First-principles data

Formula  Space group  Functional  Remark  Total magnetic moment per atom [μ_B/atom]
SrMgIn3  I-4m2, No. 119  r²SCAN+rVV10  -  0.0
Rb2SiSb2  Ibam, No. 72  DFT-r2SCAN  -  0.0
La5IrPb2  Pbam, No. 55  r²SCAN+rVV10  -  0.0
KMgP3O9  P-6c2, No. 188  DFT-r2SCAN  -  0.0
NaVO2  R-3m, No. 166  r²SCAN+U  the magnetic order is undecided  0.0
Nd5AlSe4  I4/m, No. 87  r²SCAN+rVV10  4f moments left out  0.0
Ca7Sn16NbO32  Cm, No. 8  DFT-r2SCAN  the magnetic order is undecided  0.1
La4Bi2Te  I-42d, No. 122  DFT-r2SCAN  -  0.0
CuAl35As36  P-3m1, No. 164  DFT-r2SCAN  -  0.0
V5W3O20  P1  r²SCAN+U  the magnetic order is undecided  0.1
La3Zn2Ga9  Immm, No. 71  DFT-r2SCAN  -  0.0
VW3  Fm-3m, No. 225  DFT-r2SCAN  -  0.0
NiAsO3  P-31m  r²SCAN+U  -  0.0
Zr2V2C3  C2/m, No. 12  DFT-PBEsol  -  0.0
SrSiO3  Pm-3m, No. 221  DFT-r2SCAN  -  0.0
luzonite-type InGa3As4  -  HSEsol  -  0.0